DFT results

Calculations on BaCaNdBiO₆ (P1̄) with r2SCAN (remark: 4f moments left out) yield a net spin moment of 0.00 μB per atom.